DFT results

CuAgAuZn (I4̄m2, #119) was studied in r2SCAN meta-GGA, where its DOS(E_F) equals 0.27 per eV per atom. CaEuAuAs (F4̄3m, #216) was studied in r2SCAN meta-GGA, where its net magnetization equals 1.75 μ_B/atom. Within r2SCAN meta-GGA, MgAu₅Ge (P4/mmm, #123) is found to have an interband contribution to ε_2 at 3 eV of 8.3 and an interband contribution to ε_2 at 5 eV of 4.7. Within r2SCAN+rVV10, C₁₄H₆CuN₇ (C222₁, #20) is found to have a ΔE_f of 0.23 eV per atom. Within r2SCAN meta-GGA, Y₃Pd₄Ga₄ (Immm, #71) is found to have a C11 of 166 GPa, a C12 of 96.9 GPa, a C13 of 69.5 GPa, a C22 of 135 GPa, a C23 of 88.1 GPa and a C33 of 162 GPa. Ta₃Nb₂B₆ (Cmmm, #65) was studied in r2SCAN meta-GGA, where its plasma frequency equals 5.10 eV, its RMS Fermi velocity equals 6.75 ×10⁵ m/s, its ρ·λ equals 13.2 ×10⁻¹⁶ Ω m², its min. plasma freq. equals 4.84 eV, its max. plasma freq. equals 5.33 eV and its resistivity × MFP along the best axis equals 12.2 ×10⁻¹⁶ Ω m². Within r2SCAN meta-GGA, SrAu₄Ga₈Si (P4mm, #99) is found to have a product of resistivity and electron mean free path along the least favourable axis of 37.3 ×10⁻¹⁶ Ω m². Within r2SCAN meta-GGA, ZnTi₄N₂S (P6̄m2, #187) is found to have a color coordinate L* of 78, a CIELAB red-green coordinate a* of -2, a CIE 1976 b* coordinate of 2 and a CIELAB chroma of 3.